DFT results

DFT-r2SCAN gives Cs2Te2O5 in Pbca an average Bader volume of Cs of 34.2 Å^3, an average Bader volume of Te of 21.3 Å^3 and an average Bader volume of O of 17.5 Å^3.
DFT-r2SCAN gives Sr2Mg12Pt7 in P-6, no. 174 an average Bader volume of Sr of 19.4 Å^3, an average Bader volume of Mg of 6.6 Å^3 and an average Bader volume of Pt of 43.1 Å^3.
DFT-r2SCAN predicts that CaAg2SnSe4 in Imma has an average Bader volume of Ag of 19.7 Å^3, an average Bader volume of Ca of 13.4 Å^3, an average Bader volume of Sn of 18.8 Å^3 and an average Bader volume of Se of 28.9 Å^3.
DFT-r2SCAN predicts that Ca2Pd6Sn in C2/m, no. 12 has an average Bader volume of Ca of 13.5 Å^3, an average Bader volume of Pd of 20.9 Å^3 and an average Bader volume of Sn of 19.3 Å^3.
DFT-r2SCAN gives MnIr5 in Cm, no. 8 an average Bader volume of Mn of 9.4 Å^3 and an average Bader volume of Ir of 15.0 Å^3.
DFT-r2SCAN gives YHg3 in P63/mmc, no. 194 an average Bader volume of Y of 16.1 Å^3 and an average Bader volume of Hg of 25.8 Å^3.
r²SCAN+rVV10 gives NaNpH2Cl8 in P-1, no. 2 an average Bader volume of Na of 9.2 Å^3, an average Bader volume of Np of 16.9 Å^3, an average Bader volume of H of 4.2 Å^3 and an average Bader volume of Cl of 33.0 Å^3.
DFT-r2SCAN predicts that Au8Ga2Sn in C2/m, no. 12 has an average Bader volume of Au of 20.6 Å^3, an average Bader volume of Ga of 12.6 Å^3 and an average Bader volume of Sn of 17.3 Å^3.
DFT-r2SCAN predicts that Sr2Rh5Zn5 in Pmmm, no. 47 has an average Bader volume of Sr of 17.7 Å^3, an average Bader volume of Rh of 20.7 Å^3 and an average Bader volume of Zn of 14.0 Å^3.
DFT-r2SCAN predicts that La4RhAg in F-43m, no. 216 has an average Bader volume of La of 28.9 Å^3, an average Bader volume of Rh of 29.4 Å^3 and an average Bader volume of Ag of 31.8 Å^3.
DFT-r2SCAN gives Ba2LaPt in P4/nmm an average Bader volume of Ba of 59.6 Å^3, an average Bader volume of La of 26.7 Å^3 and an average Bader volume of Pt of 36.8 Å^3.
DFT-r2SCAN predicts that KCdZnF6 in P312, no. 149 has an average Bader volume of K of 20.9 Å^3, an average Bader volume of Cd of 14.6 Å^3, an average Bader volume of Zn of 7.6 Å^3 and an average Bader volume of F of 16.7 Å^3.
DFT-r2SCAN predicts that PdIrF6 in P-31c, no. 163 has an average Bader volume of Pd of 14.8 Å^3, an average Bader volume of Ir of 12.0 Å^3 and an average Bader volume of F of 12.8 Å^3.
r²SCAN+rVV10 predicts that C8H2CrN2O5 in C2/c has an average Bader volume of Cr of 7.9 Å^3, an average Bader volume of C of 11.1 Å^3, an average Bader volume of O of 19.6 Å^3, an average Bader volume of N of 16.8 Å^3 and an average Bader volume of H of 5.2 Å^3.
DFT-r2SCAN predicts that ScHf3Ge4 in Pm, no. 6 has an average Bader volume of Sc of 11.3 Å^3, an average Bader volume of Hf of 15.5 Å^3 and an average Bader volume of Ge of 22.2 Å^3.
r²SCAN+rVV10 gives Ca2CoSi in R3m, no. 160 an average Bader volume of Ca of 25.4 Å^3, an average Bader volume of Co of 26.7 Å^3 and an average Bader volume of Si of 24.9 Å^3.
DFT-r2SCAN predicts that Cu6Au5In in Cmmm, no. 65 has an average Bader volume of Cu of 11.5 Å^3, an average Bader volume of Au of 18.6 Å^3 and an average Bader volume of In of 15.7 Å^3.
r²SCAN+rVV10 gives C11H9F3N4O7S in P-1, no. 2 an average Bader volume of C of 9.1 Å^3, an average Bader volume of H of 5.6 Å^3, an average Bader volume of O of 16.8 Å^3, an average Bader volume of N of 8.8 Å^3, an average Bader volume of S of 4.7 Å^3 and an average Bader volume of F of 15.4 Å^3.
DFT-r2SCAN predicts that Mg10TiSnO8(BO3)4 in C2/m, no. 12 has an average Bader volume of Mg of 4.6 Å^3, an average Bader volume of Ti of 6.9 Å^3, an average Bader volume of Sn of 9.7 Å^3, an average Bader volume of B of 1.5 Å^3 and an average Bader volume of O of 14.0 Å^3.
r²SCAN+rVV10 predicts that BaIn2ThTe4 in P2/m, no. 10 has an average Bader volume of Ba of 28.7 Å^3, an average Bader volume of In of 31.6 Å^3, an average Bader volume of Th of 25.1 Å^3 and an average Bader volume of Te of 46.5 Å^3.
DFT-r2SCAN gives RhPdCuGa in F-43m, no. 216 an average Bader volume of Rh of 16.0 Å^3, an average Bader volume of Pd of 15.6 Å^3, an average Bader volume of Cu of 10.6 Å^3 and an average Bader volume of Ga of 11.1 Å^3.
DFT-r2SCAN gives Ca3LaAu4 in Im-3m, no. 229 an average Bader volume of Ca of 13.9 Å^3, an average Bader volume of La of 22.0 Å^3 and an average Bader volume of Au of 32.7 Å^3.
r²SCAN+U gives Ba2PaWO6 in Fm-3m an average Bader volume of Ba of 23.4 Å^3, an average Bader volume of Pa of 15.0 Å^3, an average Bader volume of W of 12.6 Å^3 and an average Bader volume of O of 13.8 Å^3.
r²SCAN+rVV10 predicts that C20H12AgN3O3 in P-1 has an average Bader volume of Ag of 20.9 Å^3, an average Bader volume of C of 10.6 Å^3, an average Bader volume of O of 15.8 Å^3, an average Bader volume of N of 10.5 Å^3 and an average Bader volume of H of 6.3 Å^3.
r²SCAN+U gives La2AlVO6 in P21/c, no. 14 an average Bader volume of La of 17.1 Å^3, an average Bader volume of Al of 3.1 Å^3, an average Bader volume of V of 7.5 Å^3 and an average Bader volume of O of 11.8 Å^3.
DFT-r2SCAN predicts that HgBeO2 in I-42d, no. 122 has an average Bader volume of Hg of 17.3 Å^3, an average Bader volume of Be of 1.4 Å^3 and an average Bader volume of O of 12.3 Å^3.
DFT-r2SCAN gives SrSc3(BO3)4 in R32, no. 155 an average Bader volume of Sr of 16.7 Å^3, an average Bader volume of Sc of 8.4 Å^3, an average Bader volume of B of 1.5 Å^3 and an average Bader volume of O of 14.8 Å^3.
r²SCAN+rVV10 gives Mg2In2Bi3 in P-1 an average Bader volume of Mg of 8.2 Å^3, an average Bader volume of In of 29.0 Å^3 and an average Bader volume of Bi of 43.1 Å^3.
DFT-r2SCAN gives Ba3Au3Al in C2/m, no. 12 an average Bader volume of Ba of 30.3 Å^3, an average Bader volume of Au of 38.3 Å^3 and an average Bader volume of Al of 13.9 Å^3.
r²SCAN+U+rVV10 predicts that Cs3HgMn2Br9 in R3m, no. 160 has an average Bader volume of Cs of 38.9 Å^3, an average Bader volume of Hg of 20.2 Å^3, an average Bader volume of Mn of 11.9 Å^3 and an average Bader volume of Br of 36.8 Å^3.
DFT-r2SCAN gives BaAl2SiS6 in P1 an average Bader volume of Ba of 28.5 Å^3, an average Bader volume of Al of 5.2 Å^3, an average Bader volume of Si of 5.6 Å^3 and an average Bader volume of S of 31.2 Å^3.
DFT-r2SCAN predicts that LaScNi2Ga2 in P-3m1, no. 164 has an average Bader volume of La of 23.4 Å^3, an average Bader volume of Sc of 10.6 Å^3, an average Bader volume of Ni of 18.6 Å^3 and an average Bader volume of Ga of 19.5 Å^3.